Relaxed structures from a DFT study of C on Al's site next to Y on Al's site in Al2O3 (R-3c)

They can include metastable forms, forms that only their symmetry keeps from distorting, and reference structures, such as a clean host or a free molecule. Many lattices were held, and may come from another functional. Learned potentials proposed many of the starting structures, and made any amorphous part.

A supercell with the defect (30 Al, 1 C, 48 O and 1 Y atoms, charge -1), relaxed in r2SCAN:
80
Lattice="4.7596 8.2438 0 9.5191 0 0 4.7596 -2.7479 -8.6642" pbc="T T T"
Al 9.642 -0.035 -8.494
Al 14.202 -0.016 -8.472
Al 16.66 4.14 -8.496
Al 11.881 4.084 -8.434
O 5.646 -1.285 -7.661
O 8.161 -0.386 -7.716
O 12.663 5.457 -7.703
O 10.472 -1.424 -7.577
O 12.574 -0.118 -7.59
O 10.248 1.502 -7.577
O 14.724 1.496 -7.614
O 12.749 2.754 -7.562
O 8.163 2.901 -7.611
O 15.006 3.995 -7.57
O 17.418 5.62 -7.589
O 10.293 4.077 -7.527
Y 7.14 1.115 -6.945
Al 14.152 5.51 -6.792
Al 9.615 5.632 -6.778
Al 11.885 1.37 -6.738
Al 11.883 -1.396 -6.281
Al 9.537 2.813 -6.258
Al 14.242 2.769 -6.261
O 4.036 -1.482 -5.418
O 11.143 0.102 -5.417
O 13.357 1.351 -5.401
O 11.181 2.656 -5.395
O 13.538 4.248 -5.4
O 8.837 4.291 -5.389
O 15.673 5.522 -5.404
O 8.567 -1.458 -5.274
O 8.668 1.436 -5.312
O 6.349 2.631 -5.334
O 11.125 5.665 -5.276
O 6.486 -0.183 -5.207
C 7.137 -1.408 -4.76
Al 7.124 4.133 -4.59
Al 4.71 -0.029 -4.502
Al 9.531 0.049 -4.507
Al 11.933 4.095 -4.51
Al 11.899 1.368 -4.086
Al 9.465 5.483 -4.051
Al 14.299 5.459 -4.057
Al 7.174 1.442 -4.046
O 3.265 -0.011 -3.265
O 5.509 1.225 -3.272
O 7.889 2.91 -3.251
O 7.809 5.395 -3.269
O 14.99 6.986 -3.259
O 8.128 0.149 -3.161
O 10.296 1.285 -3.21
O 12.632 2.822 -3.25
O 5.682 4.092 -3.23
O 10.456 4.134 -3.247
O 12.724 5.241 -3.137
O 10.101 6.939 -3.145
Al 11.926 6.865 -2.68
Al 4.748 2.689 -2.42
Al 9.545 2.768 -2.399
Al 7.115 6.883 -2.397
Al 4.758 -0.053 -1.882
Al 9.522 0.023 -1.884
Al 7.125 4.122 -1.945
Al 11.928 4.109 -1.869
O 4.065 1.44 -1.174
O 1.641 -0.128 -1.093
O 6.417 -0.128 -1.094
O 8.777 1.515 -1.095
O 6.253 2.717 -1.103
O 4.065 3.987 -1.057
O 8.764 4.017 -1.13
O 6.385 5.595 -1.088
O 8.565 6.812 -1.114
O 13.368 6.877 -1.125
O 11 2.775 -1.039
O 11.169 5.562 -1.031
Al 7.152 1.33 -0.241
Al 4.749 5.52 -0.248
Al 9.482 5.493 -0.246
Al 2.426 1.285 -0.098

A supercell with the defect (30 Al, 1 C, 48 O and 1 Y atoms, charge -1), relaxed in HSE06:
80
Lattice="4.7596 8.2438 0 9.5191 0 0 4.7596 -2.7479 -8.6642" pbc="T T T"
Al 9.64 -0.034 -8.496
Al 14.202 -0.016 -8.472
Al 16.662 4.137 -8.501
Al 11.883 4.083 -8.433
O 5.644 -1.288 -7.665
O 8.152 -0.374 -7.727
O 12.666 5.459 -7.708
O 10.467 -1.423 -7.573
O 12.573 -0.12 -7.588
O 10.249 1.503 -7.577
O 14.734 1.494 -7.615
O 12.753 2.751 -7.562
O 8.162 2.894 -7.612
O 15.008 3.991 -7.571
O 17.414 5.619 -7.589
O 10.293 4.079 -7.525
Y 7.142 1.115 -6.926
Al 14.155 5.501 -6.801
Al 9.608 5.633 -6.785
Al 11.885 1.37 -6.739
Al 11.881 -1.394 -6.279
Al 9.539 2.815 -6.258
Al 14.241 2.767 -6.26
O 4.036 -1.484 -5.42
O 11.141 0.103 -5.417
O 13.359 1.349 -5.402
O 11.183 2.657 -5.396
O 13.539 4.249 -5.403
O 8.838 4.293 -5.39
O 15.669 5.523 -5.406
O 8.545 -1.454 -5.261
O 8.668 1.437 -5.311
O 6.351 2.631 -5.334
O 11.138 5.677 -5.265
O 6.492 -0.191 -5.201
C 7.141 -1.41 -4.763
Al 7.124 4.134 -4.59
Al 4.711 -0.031 -4.5
Al 9.53 0.051 -4.503
Al 11.934 4.096 -4.51
Al 11.9 1.368 -4.086
Al 9.466 5.484 -4.051
Al 14.299 5.459 -4.056
Al 7.174 1.444 -4.038
O 3.265 -0.012 -3.267
O 5.51 1.226 -3.272
O 12.632 2.822 -3.252
O 7.808 5.395 -3.27
O 14.989 6.985 -3.261
O 8.129 0.152 -3.157
O 10.296 1.285 -3.21
O 7.891 2.912 -3.25
O 5.683 4.091 -3.232
O 10.455 4.135 -3.25
O 12.726 5.239 -3.137
O 10.098 6.94 -3.144
Al 11.925 6.864 -2.698
Al 4.747 2.688 -2.422
Al 9.547 2.768 -2.4
Al 7.115 6.884 -2.399
Al 4.759 -0.054 -1.878
Al 9.521 0.023 -1.88
Al 7.125 4.122 -1.943
Al 11.928 4.109 -1.867
O 4.066 1.439 -1.178
O 1.641 -0.129 -1.094
O 6.416 -0.128 -1.091
O 8.776 1.515 -1.094
O 6.252 2.717 -1.101
O 4.068 3.987 -1.062
O 8.764 4.016 -1.128
O 6.385 5.595 -1.087
O 8.565 6.81 -1.114
O 13.37 6.877 -1.122
O 10.996 2.773 -1.047
O 11.169 5.562 -1.034
Al 4.748 5.518 -0.25
Al 7.15 1.329 -0.241
Al 9.485 5.49 -0.248
Al 2.425 1.287 -0.101

A supercell with the defect (30 Al, 1 C, 48 O and 1 Y atoms, charge -1), relaxed in PBEsol:
80
Lattice="4.7596 8.2438 0 9.5191 0 0 4.7596 -2.7479 -8.6642" pbc="T T T"
Al 9.642 -0.032 -8.49
Al 14.204 -0.014 -8.47
Al 16.658 4.14 -8.492
Al 11.879 4.083 -8.436
O 5.654 -1.278 -7.652
O 8.167 -0.395 -7.69
O 12.653 5.459 -7.696
O 10.475 -1.425 -7.578
O 12.574 -0.119 -7.591
O 10.247 1.505 -7.578
O 14.73 1.499 -7.611
O 12.753 2.754 -7.564
O 8.154 2.892 -7.605
O 15.005 3.999 -7.571
O 17.422 5.618 -7.589
O 10.287 4.072 -7.532
Y 7.138 1.11 -6.944
Al 14.148 5.516 -6.793
Al 9.619 5.63 -6.779
Al 11.887 1.37 -6.74
Al 11.887 -1.396 -6.28
Al 9.534 2.807 -6.258
Al 14.244 2.771 -6.26
O 4.037 -1.483 -5.418
O 11.143 0.102 -5.419
O 13.358 1.351 -5.402
O 11.181 2.655 -5.397
O 13.539 4.25 -5.4
O 8.84 4.294 -5.394
O 15.668 5.523 -5.408
O 8.556 -1.463 -5.272
O 8.663 1.435 -5.317
O 6.352 2.624 -5.34
O 11.129 5.672 -5.279
O 6.495 -0.185 -5.21
C 7.14 -1.411 -4.764
Al 7.124 4.132 -4.598
Al 4.714 -0.028 -4.505
Al 9.528 0.047 -4.51
Al 11.932 4.097 -4.512
Al 11.899 1.368 -4.087
Al 14.298 5.459 -4.055
Al 7.172 1.439 -4.048
Al 9.466 5.485 -4.049
O 3.267 -0.009 -3.264
O 5.507 1.225 -3.271
O 7.891 2.913 -3.256
O 7.806 5.395 -3.273
O 14.988 6.988 -3.26
O 8.128 0.152 -3.158
O 10.295 1.283 -3.21
O 12.629 2.823 -3.247
O 5.683 4.09 -3.234
O 10.457 4.135 -3.247
O 12.727 5.237 -3.133
O 10.096 6.94 -3.144
Al 11.923 6.864 -2.68
Al 4.748 2.692 -2.422
Al 9.544 2.766 -2.403
Al 7.114 6.884 -2.402
Al 4.755 -0.048 -1.879
Al 9.522 0.022 -1.882
Al 7.126 4.123 -1.946
Al 11.927 4.107 -1.866
O 4.06 1.446 -1.167
O 1.641 -0.127 -1.092
O 6.418 -0.129 -1.098
O 8.779 1.517 -1.097
O 6.253 2.717 -1.107
O 4.066 3.984 -1.054
O 8.768 4.017 -1.13
O 6.384 5.596 -1.092
O 8.561 6.813 -1.115
O 13.363 6.875 -1.125
O 11.002 2.771 -1.034
O 11.168 5.567 -1.038
Al 7.152 1.329 -0.245
Al 4.747 5.521 -0.248
Al 9.483 5.496 -0.248
Al 2.425 1.29 -0.098

A supercell with the defect (30 Al, 1 C, 48 O and 1 Y atoms, charge -1), relaxed in RPBE:
80
Lattice="4.7596 8.2438 0 9.5191 0 0 4.7596 -2.7479 -8.6642" pbc="T T T"
Al 9.643 -0.033 -8.488
Al 14.204 -0.018 -8.468
Al 16.657 4.143 -8.493
Al 11.879 4.083 -8.435
O 8.172 -0.401 -7.681
O 12.65 5.455 -7.688
O 10.474 -1.428 -7.578
O 5.654 -1.278 -7.647
O 12.575 -0.116 -7.59
O 10.247 1.501 -7.575
O 14.725 1.494 -7.608
O 12.748 2.753 -7.563
O 8.153 2.903 -7.603
O 15.008 4.002 -7.569
O 17.425 5.615 -7.588
O 10.29 4.076 -7.53
Y 7.143 1.117 -6.961
Al 14.147 5.518 -6.791
Al 9.621 5.631 -6.778
Al 11.886 1.37 -6.739
Al 11.887 -1.398 -6.279
Al 9.535 2.809 -6.256
Al 14.243 2.771 -6.259
O 4.035 -1.48 -5.418
O 11.141 0.098 -5.419
O 13.361 1.352 -5.401
O 11.179 2.659 -5.396
O 13.537 4.246 -5.398
O 8.836 4.29 -5.392
O 15.675 5.521 -5.408
O 8.568 -1.459 -5.286
O 8.667 1.435 -5.32
O 6.351 2.628 -5.343
O 11.128 5.663 -5.293
O 6.488 -0.182 -5.223
C 7.138 -1.41 -4.769
Al 7.124 4.131 -4.6
Al 4.714 -0.027 -4.506
Al 9.528 0.046 -4.513
Al 11.931 4.097 -4.513
Al 7.172 1.44 -4.055
Al 11.9 1.368 -4.086
Al 9.464 5.483 -4.051
Al 14.3 5.459 -4.057
O 3.264 -0.01 -3.264
O 5.51 1.227 -3.272
O 7.893 2.909 -3.256
O 7.806 5.398 -3.272
O 14.99 6.985 -3.261
O 8.123 0.153 -3.16
O 10.297 1.288 -3.209
O 12.631 2.821 -3.246
O 5.678 4.088 -3.232
O 10.454 4.136 -3.247
O 12.73 5.242 -3.131
O 10.1 6.934 -3.141
Al 11.924 6.865 -2.684
Al 4.748 2.69 -2.42
Al 9.544 2.767 -2.402
Al 7.114 6.885 -2.4
Al 4.755 -0.049 -1.878
Al 9.522 0.023 -1.883
Al 7.125 4.123 -1.946
Al 11.927 4.108 -1.866
O 4.056 1.442 -1.166
O 1.64 -0.122 -1.091
O 6.416 -0.126 -1.098
O 8.778 1.513 -1.095
O 6.255 2.716 -1.106
O 8.766 4.02 -1.131
O 6.381 5.592 -1.091
O 8.565 6.813 -1.113
O 13.366 6.876 -1.126
O 11.009 2.771 -1.029
O 4.06 3.988 -1.046
O 11.167 5.562 -1.033
Al 7.153 1.329 -0.243
Al 4.746 5.524 -0.246
Al 9.483 5.495 -0.246
Al 2.426 1.288 -0.093
